| compound | system | theory | remark | result |
|---|---|---|---|---|
| clean TiN(100) | surface Ti atom (bonded to 5 N, and to Ga of the adsorbate; 0.1 Å below the adsorbate-free surface's top heavy atom) beside the adsorbed product of the step GaEt3 → GaEt2* + Et*, adsorbed at a surface density of 0.86 × 10¹⁴ per cm² | r2SCAN ΔSCF on r2SCAN+rVV10 geometries | its lab check passed, but had no case like this; its calibration, in a metal, may not carry over; the product may have lower forms | core-level Ti 2p3/2 binding energy (from the Fermi level, calibrated to one measured line) 454.63 eV |
| bare TiSi2 (001) substrate (C54 phase) | surface Ti atom (bonded to 7 Si, and to N of the adsorbate; 0.1 Å below the adsorbate-free surface's top heavy atom) beside intact adsorbed NH, adsorbed at a surface density of 0.64 × 10¹⁴ per cm² | r2SCAN ΔSCF on r2SCAN+rVV10 geometries | its lab check passed, but had no case like this; the thin slab distorts; the surface is metastable, as it has a lower form; its calibration, in a metal, may not carry over | core-level Ti 2p3/2 binding energy (from the Fermi level, calibrated to one measured line) 453.74 eV |
| clean anatase TiO2(101) surface | surface Ti atom (bonded to 5 O, and to O of the adsorbate; 0.8 Å below the adsorbate-free surface's top heavy atom) beside adsorbed atomic O, adsorbed at a surface density of 0.86 × 10¹⁴ per cm² | HSE06 ΔSCF on r2SCAN+rVV10 geometries | its calibration, in a metal, may not carry over; less sure for a transition metal in a compound | core-level Ti 2p3/2 binding energy (from the vacuum level of the adsorbate-free surface, calibrated to one measured line) 463.46 eV |